{"compound": "wurtzite-type Ga0.75Sc0.25N with boron substituted on 12.5% of the cation sites", "system": "stress-free, one quasi-random Ga30Sc12B6N48 cell", "method": "DFT (PBEsol)", "remark": "not checked against measurements", "c-axis longitudinal speed of sound under open-circuit conditions [km s⁻¹]": 7.25}
{"compound": "wurtzite-type Ga0.75Sc0.25N with yttrium substituted on 12.5% of the cation sites", "system": "stress-free, one quasi-random Ga30Sc12Y6N48 cell", "method": "r2SCAN+rVV10", "remark": "not checked against measurements", "c-axis longitudinal speed of sound under open-circuit conditions [km s⁻¹]": 6.73}
{"compound": "wurtzite-type Al0.67Sc0.33N with lanthanum substituted on 8.33% of the cation sites", "system": "(0001) film at +3% biaxial strain, one quasi-random Al28Sc16La4N48 cell", "method": "r2SCAN meta-GGA", "remark": "not checked against measurements", "c-axis longitudinal speed of sound under open-circuit conditions [km s⁻¹]": 7.81}
{"compound": "wurtzite-type GaN with boron substituted on 16.7% of the cation sites", "system": "(0001) film at +1% biaxial strain, one quasi-random Ga40B8N48 cell", "method": "r2SCAN meta-GGA", "remark": "not checked against measurements; linear only in small strains", "c-axis longitudinal speed of sound under open-circuit conditions [km s⁻¹]": 7.97}
{"compound": "wurtzite-type Al0.75Sc0.25N with indium substituted on 4.17% of the cation sites", "system": "stress-free, one quasi-random Al34Sc12In2N48 cell", "method": "DFT-LDA", "c-axis longitudinal speed of sound under open-circuit conditions [km s⁻¹]": 8.86}
{"compound": "wurtzite Al0.75Sc0.25N co-doped with 2.08% C and 2.08% O on the anion sublattice", "system": "stress-free, one quasi-random Al36Sc12CN46O cell", "method": "r2SCAN+rVV10", "c-axis longitudinal speed of sound under open-circuit conditions [km s⁻¹]": 9.30}
{"compound": "wurtzite-type AlN with boron substituted on 6.25% of the cation sites", "system": "stress-free, one quasi-random Al45B3N48 cell", "method": "HSE06 hybrid DFT", "c-axis longitudinal speed of sound under open-circuit conditions [km s⁻¹]": 11.27}
{"compound": "wurtzite-type Al0.75Sc0.25N with boron substituted on 12.5% of the cation sites", "system": "stress-free, one quasi-random Al30Sc12B6N48 cell", "method": "DFT-LDA", "c-axis longitudinal speed of sound under open-circuit conditions [km s⁻¹]": 9.06}